Calculated properties

[r2SCAN+rVV10] Ti₉Se₂ (010) with a NbAu₂ (101̄1) overlayer: work of separation = 2.45 J/m², shortest distance across = 2.55 Å, contact potential = 0.685 eV
[r2SCAN+rVV10] R-3m Ba3As2O8(01-12) on Fd-3m Si(100), fit 2: work of separation = 1.07 J/m², shortest distance across = 1.73 Å, interface dipole = -2.05 eV
[r2SCAN+rVV10] RbCl (110) with a Cu₃NbSe₄ (110) overlayer: work of separation = 0.559 J/m², shortest distance across = 2.20 Å, interface dipole = 1.29 eV
[r2SCAN+rVV10] ZrSiO₄ (100) with a TiO₂ (110) [P4₂/mnm] overlayer: work of separation = 0.744 J/m², shortest distance across = 2.11 Å, interface dipole = 0.395 eV
[r2SCAN+rVV10] CuZn(110) on SrHfO3(001) (orthorhombic perovskite structure) (remark: this method failed a lab check: a work of adhesion's change between two substrates): work of separation = 1.12 J/m², work of adhesion (at most twice the metal's surface energy) = 1.12 J/m², contact angle = 108 degrees
[r2SCAN+rVV10] P63/mmc YSF(10-10) on Pm-3m BaSnO3(110), fit 2: work of separation = 1.53 J/m², shortest distance across = 2.22 Å, interface dipole = 0.734 eV
[r2SCAN+rVV10] CuInS₂ (110) with a BaNbO₃ (110) overlayer (remark: this method failed a lab check: work of separation): work of separation = 1.26 J/m²
[r2SCAN+rVV10] CuInSe₂ (110) with a Co₂FeAl (110) overlayer (remark: this method failed a lab check: work of separation): work of separation = 1.84 J/m²
[r2SCAN+rVV10] ZnWO₄ (010) with a HfGeO₄ (001) overlayer: work of separation = 0.917 J/m², shortest distance across = 2.24 Å, interface dipole = 0.829 eV
[r2SCAN+rVV10] AlP (110) with a Ge (110) overlayer: work of separation = 2.26 J/m², shortest distance across = 2.36 Å, interface dipole = 0.353 eV
[r2SCAN+rVV10] TiSi₂ (111) [Fddd] with a NbSb₂ (201̄) overlayer: work of separation = 1.25 J/m², shortest distance across = 2.49 Å, contact potential = 0.269 eV
[r2SCAN+rVV10] TiN (100) with a SrGa₄ (112) overlayer: work of separation = 1.15 J/m², shortest distance across = 2.68 Å, contact potential = 1.08 eV
[r2SCAN+rVV10] TiGe₂ (111) with a ZrAl₃ (001) overlayer: work of separation = 2.35 J/m², shortest distance across = 2.45 Å, contact potential = -0.204 eV
[r2SCAN+rVV10] Cu (110) with a FeRh (110) overlayer, coincidence cell 2: work of separation = 3.59 J/m², shortest distance across = 2.40 Å, contact potential = 0.173 eV
[r2SCAN+rVV10] Cu₃Sn (100) with an YB₁₂ (110) overlayer, coincidence cell 2: work of separation = 2.58 J/m², shortest distance across = 2.11 Å, contact potential = 0.796 eV
[r2SCAN+rVV10] In₂O₃ (110) with a cubic HfO₂ (110) overlayer: work of separation = 3.04 J/m², shortest distance across = 2.07 Å, interface dipole = 0.0175 eV
[r2SCAN+rVV10] MoGe₂ (001) with a LaMg (110) overlayer: work of separation = 2.74 J/m², shortest distance across = 2.69 Å, contact potential = -1.97 eV
[r2SCAN+rVV10] MgRh₂O₄ (110) with an InGaAs₂ (100) [zincblende (110)] overlayer: work of separation = 2.15 J/m², shortest distance across = 1.85 Å, interface dipole = 0.365 eV
[r2SCAN+rVV10] Sr₂NI (101̄4) with a TiN (100) overlayer (remark: this method failed a lab check: work of separation): work of separation = 0.750 J/m²
[r2SCAN+rVV10] BaTiF₆ (112̄0) with an Ir (111) overlayer (remark: this method failed a lab check: work of separation): work of separation = 0.486 J/m²
[r2SCAN+rVV10] ZrCoBi (110) with a Cu (110) overlayer (remark: this method failed a lab check: work of separation): work of separation = 2.74 J/m²
[r2SCAN+rVV10] Cd (0001) with a BiTi₈O₇ (010) overlayer: work of separation = 0.950 J/m², shortest distance across = 2.87 Å, contact potential = -0.736 eV
[r2SCAN+rVV10] P42/nmc ZrO2(001) on Fd-3m Si(100), fit 2: work of separation = 1.34 J/m², shortest distance across = 1.71 Å, interface dipole = -0.510 eV
[r2SCAN+rVV10] Ir (100) with a VN (100) overlayer: work of separation = 3.74 J/m², shortest distance across = 2.05 Å, contact potential = -2.13 eV